[MACE-MPA-0 (machine-learned potential)] CoAgCu3 (space group Imm2): atomic volume = 13.1 A^3/atom
[PET-OMat-S (machine-learned potential)] MgCd2SeTe2 (space group P3m1), -0.8% uniaxial strain along [1-100]: atomic volume = 33.1 A^3/atom